PBEsol ΔSCF on HSE06 geometries gives a Si atom (bonded to 4 O at 1.60 to 1.63 Å; 0.6 Å into the amorphous SiO2 from the interface) in a stack of orthorhombic-phase (100) Hf0.5Zr0.5O2 on top of a-SiO2 (remark: atoms' shifts narrowly missed their lab check; one small model of the interface; the alloy is an ordered stand-in; the frozen core made Si's shifts 12% too large in test molecules) a silicon 2p binding energy minus its average over the interior of the amorphous SiO2 layer of -0.87 eV, an initial-state (IS) term of the Si 2p core-level shift (CLS) with the mean line inside the amorphous SiO2 taken as zero of -0.34 eV and an electronic relaxation contribution to the Si 2p BE shift from the average over interior silicon atoms of the amorphous SiO2 of -0.53 eV.

ωB97M-V/C-PCM//B3LYP-D4 predicts that the Si-N cleavage reaction in silicon nitride wet etching by aqueous OH⁻ (model cluster Si(NHSiH3)F2-NHSiH3) (associative attack at 1 molar etchant, with 3 more water molecules included explicitly) (remark: this method missed its lab check; ωB97M-V's Si-N barriers are far below those from measured etch rates) has a Δ‡G at 25 °C (greatest increase from the reactants or any preceding local minimum) of 54.2 kJ/mol and a log10 k (Eyring, per bond, k in s⁻¹, 25 °C, 1 M etchant) of 3.3.

rev-vdW-DF2//r²SCAN+rVV10 gives the reaction HF(g) → F(surface) + 1/2 H2(g) on initially bare Si0.5Ge0.5(100), with buckled dimers (p(2×2)), after adsorbing 6.5 F per nm² (1.23 nm² cell) (remark: r2SCAN+rVV10 missed its lab check on metals; a rebuilt layer, which a real surface needn't reach; one random arrangement of the alloy) a mean reaction energy between zero coverage and this coverage of -1.53 eV.

HSE predicts that N2-for-Te substitution in a suspended 2H-MoTe2 monolayer (remark: such sites, shapes and spins missed their lab check) has a total magnetic moment (spin only) in charge state +2 of 0.0 Bohr magnetons and a total magnetic moment (spin only) in charge state +1 of 1 Bohr magnetons.

LAK on r²SCAN geometries gives rhombohedral InGaZnO4 (R3m) with Ta substituting for 25% of the Zn (3.1×10²¹ dopants per cm³) (crystalline, Ga and Zn in distinct layers, ordered neutral dopants, lattice constants fixed at pristine r2SCAN values, dopant site symmetry m, SOC neglected) (remark: not checked against measurements; another form is close in energy, and other methods may prefer it) an εF − εc for the undoped host with a jellium background at matched electron concentration of 2.691 eV.

PBEsol on r²SCAN geometries predicts that 1/6[11-2](111) slip in BAs (F-43m) (glide set, 3% normal extension of the slip plane, enthalpy-type fault energy at the fixed normal stress this strain produces) (remark: not checked against measurements) has an unstable stacking fault energy γ_usf with relaxation only normal to the slip plane of 2195 mJ/m² and a GSFE at full slip (normal relaxation only) of -7.1 mJ/m².

r²SCAN + Boltzmann transport with a constant relaxation time gives Zr4CuP (P4/mcc) (r2SCAN structure) (remark: this method missed its lab check on Hall coefficients for a constant mean free path) an ordinary RH (B ∥ a, B → 0, 295 K) of 0.232 ×10⁻¹⁰ m³/C, an ordinary weak-field Hall coefficient at 295 K with the field along the c axis (negative for electron-like carriers) of 1.45 ×10⁻¹⁰ m³/C and an ordinary ⟨RH⟩ (295 K, B → 0, orientation average) of 0.638 ×10⁻¹⁰ m³/C.

r²SCAN with HSE06 band edges predicts that Gd on the Zr site (Gd_Zr) in ordered Hf0.5Zr0.5O2 (P21) (alloy with an ordered atomic arrangement) (remark: the carriers may be the host's own; a charge may not be stable; this method missed its lab check) has a max. stable charge state q of 1 e.

HISS predicts that an As dangling bond backed by one As atom, one Ga atom and one In atom near the Al2O3 interface with the As-terminated (001) face of In0.5Ga0.5As (1.4 Å into the In0.5Ga0.5As from interface 2, the lower As-terminated (001) face of In0.5Ga0.5As against Al2O3, total charge +1, reaction: As-H + H on an anion → bare As + H2) (remark: one path at one site in one model; the bonds that change differ from those named; more than one step, with one saddle converged; not checked against measurements) has an Ea (forward) of 1.21 eV.

rev-vdW-DF2 gives the reaction of adsorbed cyclo[C(CHCH2)CHCHCHCH] with adsorbed O to adsorbed cyclo[C(CHCH)CHCHCHCH] and OH on Ni(111) (remark: this method missed its lab check) an activation barrier from reactants adsorbed at infinite separation of 1.21 eV.

r²SCAN predicts that an O atom (bonded to 2 Ga and 1 Zn; 3.41 Å from the defect) at an O vacancy (charge 0; the missing O was bonded to 2 Ga and 2 Zn; nearest metals Zn at 1.6 Å, Ga at 1.6 Å, Zn at 2.2 Å, Ga at 2.3 Å and Ga at 3.2 Å) in amorphous Ga-Zn oxide (Ga:Zn = 5:1) (remark: not checked against measurements; a learned potential made the glass; with the core hole its sign may differ) has an initial-state ΔBE(O 1s) vs. the O mean in the defect-free film of -0.70 eV and a defect-induced initial-state shift in the O 1s binding energy of the same atom of 0.19 eV.

r²SCAN-D4/SMD//B3LYP-D4 gives the splitting of the silicon model compound Si(SiH3)F2-SiH3 at the Si-Si bond by the HF2⁻ anion in water (associative attack at 1 molar etchant, with 3 more water molecules included explicitly) (remark: this method missed its lab check) a G_rel of the reactant complex (RC) at 25 °C, with the infinitely separated reactants set to zero of 19.8 kJ/mol, a relative Gibbs energy of intermediate 1 (adduct, 25 °C, separated reactants = 0) of -4.0 kJ/mol, a Gibbs free energy ΔG at 25 °C of the second transition state, in which the Si–F bond forms and hydrogen is transferred, referenced to infinitely separated reactants of 24.2 kJ/mol, a relative Gibbs energy of the adduct INT2 (25 °C, separated reactants as zero) of 14.3 kJ/mol, a Gibbs energy of the third transition state relative to the separated reactants (Si-Si breaks, 25 °C) of 54.9 kJ/mol and a ΔG(INT3) vs. separated reactants (bond broken, new group on the center, 25 °C) of 20.7 kJ/mol.

PBE0-D3(BJ)//ωB97X-D3(BJ) predicts that the electron-induced loss of a singly charged chlorine cation from gas-phase SbOCl leaving neutral SbO and 2 free electrons (remark: not checked against measurements) has a thermodynamic threshold (T = 0 K) of 16.41 eV.

ωB97X-D3(BJ) predicts that gaseous Fe(CO)4(NCMe)⁺ (doublet, cation of: (acetonitrile)tetracarbonyliron) has a shortest Fe–C bond length (central atom to ligand) of 1.854 Å, a longest centre–ligand distance r_max(Fe–C) of 1.940 Å, a Fe–N interatomic distance of 1.974 Å, a minimum C-Fe-C angle of 90 °, a widest angle at iron between two Fe–C bonds of 169 ° and a narrowest C–Fe–N angle of 89 °.

rev-vdW-DF2 gives the reaction Mo(CH2CHCH2)Cp(CO)2* + H* → MoCp(CO)2* + CH3CHCH2* on Mo(110) precovered with 11.4 H per nm² (lateral cell area: 1.75 nm²) (remark: this method missed its lab check on clean surfaces' barriers; an adsorbed state may be short-lived; the path may rise further; only an estimate, as no saddle converged) an activation barrier from reactants adsorbed at infinite separation of 2.38 eV.

transition-state theory on HSE06-D3(BJ)//r²SCAN+rVV10 gives bis(ethylbenzene)molybdenum adsorbed on a full inhibitor layer of butanal (bound by butanal → C4H8O*; 0.9 per nm²) on a-Si3N4 slab terminated by NH2 (4.3 nm⁻²) and NH (4.3 nm⁻²) (slab cell with a surface area of 1.16 nm²) (remark: not checked against measurements; crowded by its periodic images; one patch of a glass that a learned potential made; the slab has a lower form; with estimated vibrations) an activation energy of non-dissociative desorption at 250 °C (Arrhenius) of 1.16 eV, a log10 of the rate constant for non-dissociative desorption in s⁻¹ at 150 °C of 4.7, a log10 of the rate constant for non-dissociative desorption in s⁻¹ at 250 °C of 7.3 and a log10 of the rate constant for non-dissociative desorption in s⁻¹ at 350 °C of 9.1.

r²SCAN gives the Σ3 (110)/(114)[1-10] asymmetric tilt grain boundary in rock-salt TiN (remark: not checked against measurements) an EGB of 1.814 J/m2 and an excess volume per unit area of 0.45 Å.

r²SCAN gives the vacancy-Si pair (V_N–Si_Al) in wurtzite AlN (energetically preferred configuration in each charge state) (remark: not checked against measurements) a P_min (q = -1, EF at VBM), lowest principal value of the elastic dipole tensor Pij (P > 0 for expansion) of -7.5 eV, a P2 (principal elastic dipole components ordered P1 ≤ P2 ≤ P3, positive = expansive), q = -1, EF = E_VBM of 0.3 eV and a largest principal value of the elastic dipole tensor in charge state -1 with the Fermi level at the VBM (positive for lattice expansion) of 2.8 eV.

HSE gives a vacancy of O next to a vacancy of O in monoclinic HfO2 (P21/c) (in its lowest form at each charge) (remark: the supercell may bias an open shell's anisotropy; its two charges lie on unlike sites or axes; not checked against measurements) a CTL (0/-1) referenced to the valence band edge, cell volume changed hydrostatically by -1.5% of 4.923 eV, a CTL (0/-1) referenced to the valence band edge, cell volume changed hydrostatically by +1.5% of 4.923 eV, a (0/-1) charge transition level above the VBM at -2% biaxial strain in the (001) plane of 5.019 eV, a (0/-1) charge transition level above the VBM at +2% biaxial strain in the (001) plane of 4.895 eV, a Fermi level above EV at which the stable charge state changes between 0 and -1, at -1% strain under uniaxial stress along [100] of 4.972 eV and a Fermi level above EV at which the stable charge state changes between 0 and -1, at +1% strain under uniaxial stress along [100] of 4.856 eV.

r²SCAN + spin-orbit coupling + Boltzmann transport with a constant mean free path gives La2B3Cl (P-6m2) (r²SCAN geometry) (remark: the same calculation in r2SCAN missed its lab check; the mean Hall coefficient's sign depends on the scattering that is assumed) an ordinary RH (B ∥ a, B → 0, 295 K) of -2.22 ×10⁻¹⁰ m³/C, an ordinary weak-field Hall coefficient at 295 K with the field along the c axis (negative for electron-like carriers) of -4.45 ×10⁻¹⁰ m³/C and an ordinary ⟨RH⟩ (295 K, B → 0, orientation average) of -2.96 ×10⁻¹⁰ m³/C.

binary-encounter-Bethe (BEB) theory on Hartree-Fock orbitals with an ωB97M-V threshold gives gaseous InCl2(OtBu) (name: (tert-butoxo)dichloroindium) (remark: not checked against measurements) a total electron ionization (EI) cross-section maximum of 20.9 Å² and an electron energy E_max at peak ionization cross section of 79 eV.

ωB97M(2)//PBE0-D3(BJ) predicts that the gas-phase reaction Te(OEt)2 + H2O → Te(OH)(OEt) + EtOH (remark: not checked against measurements; the barrier from the reactants' complex may be much higher) has a HTS − ΣH(separated reactants) at 298 K, one step of 58.3 kJ/mol.

RPBE//r²SCAN+rVV10 gives the etch step (*O)3SiF + HF(g) + H2O(g) → (*O)2SiF2 + *OH + H2O(g) (HF breaking the Si-O back bond, with H2O as the proton's relay) on (101) face of low cristobalite (SiO2) bearing 4.9 F atoms per nm² (1.63 nm² slab model) (remark: r2SCAN+rVV10 missed its lab check on barriers; a lower path may exist) a reaction barrier measured from the adsorbed initial state of 1.22 eV, a transition-state energy minus the sum of the isolated reactant energies of 0.91 eV and a reverse barrier height measured from the adsorbed product state of 0.50 eV.

rev-vdW-DF2 with HSE06 band edges predicts that Fe on the Al site (Fe_Al) in ordered Sc0.125Al0.875N (Cm) (ordered alloy, Wyckoff position 2a, coordinated by 4 N at an average distance of 1.91 Å, chemical potentials referenced to the elemental phases) (remark: not checked against measurements) has a midgap formation energy of 3.73 eV and an equilibrium charge state for a mid-gap Fermi level of 0.00 e.

r²SCAN with half a core hole gives an O atom (neighbours Ga at 1.85 Å (which has 5 O), In at 2.07 Å (6 O), In at 2.17 Å (6 O)) in amorphous In-Ga-Zn oxide (In:Ga:Zn = 4:1:1) (defect-free, quenched sample 4, 1 eV broadening, energy scale calibrated to ZnO's measured peak) (remark: such values missed their lab check; a learned potential made the glass) a rising-edge energy at 0.25 Mb in the O K-edge absorption spectrum of 532.19 eV, a center of mass of the O K-edge XAS spectrum between 528 and 548 eV of 538.74 eV, an O K-edge XAS peak position (1st of 3 peaks) of 534.2 eV, an E_peak (O K-edge XAS, 2nd of 3 peaks) of 538.4 eV and an oxygen K-edge NEXAFS peak position (3rd peak out of 3) of 547.2 eV.

rev-vdW-DF2 predicts that Hf in place of one Si atom 3.2 Å below the Si-terminated Mo3Si(110) surface has a Hf height above the topmost atoms of the clean surface of -3.14 Å, a displacement Δr of Hf from its nominal lattice site of 0.09 Å, a d_min(Hf–Mo) of 2.72 Å, a net charge on hafnium (Bader partitioning) of 1.01 e and a maximal displacement magnitude among host atoms of 0.19 Å.

harmonic transition-state theory on r²SCAN+rVV10//rev-vdW-DF2 predicts that the reaction Rh(acac)(CO)2* → Rh(acac)(CO)* + CO* on Rh(211) (acac: acetylacetonate) (remark: the same calculation in rev-vdW-DF2 missed its lab check on barriers; the slab's lower magnetic state isn't used) has a log10(kf/s⁻¹) at 200 °C of 11.8, a log10(kf/s⁻¹) at 300 °C of 12.0, a log10(kf/s⁻¹) at 400 °C of 12.2, a log10 kb (s⁻¹ per site, unit coverages) at 300 °C of 9.1 and a log10 of the reaction probability per incident gas molecule at 300 °C of 0.0.

rev-vdW-DF2 gives a stack of α-In2Se3 (fourfold side down), α-In2Se3 (fourfold side down) and α-In2Se3 (fourfold side up) (bottom to top) in AbBcA BaAcB AcBbA stacking (sites lettered from the bottom, anions in capitals) (remark: not checked against measurements) a lattice const. (fixed to the 1L value) of 4.057 Å.

r²SCAN + T-matrix and Boltzmann transport predicts that S on the C site (S_C) in 4H-SiC (4H phase, 1×10^20 cm^-3 neutral defects on hexagonal C sites, relaxation time approximation at 300 K) (remark: this method missed its lab check) has a vibrational frequency below which modes carry 50% of the phonon heat flux of 3.4 THz and a phonon mean free path ℓ at which the normalised accumulated κ is 50% of 1300 nm.

RPBE//rev-vdW-DF2 predicts that adsorbed CH2CC(O)CCHCHC on Ir(111) (remark: the same calculation in rev-vdW-DF2 missed its lab check) has a formation energy E_f with respect to gaseous CH4, H2O and H2 of 9.89 eV.

r²SCAN predicts that LuPdIn (P-62m) (remark: not checked against measurements; the phonons aren't converged) has a λ of 0.589, a λtr (∥ a) of 0.557, a λtr,c of 0.729 and a logarithmic mean phonon energy, ω_log of 8.90 meV.

r²SCAN-D4/SMD//B3LYP-D4 with 12 explicit outer waters gives the aqueous-phase conversion of [Cd(NO3)(H2O)5]⁺ to [Cd(NO3)(OH)(H2O)4] with release of H⁺ (ligand, in any protonation state: nitrate) (remark: the same calculation in ωB97M-V/SMD missed its lab check; the method's mean absolute error on like measurements is 2.6 log units; a species may have a lower form) an acidity constant pK_a at 25 °C of 7.9.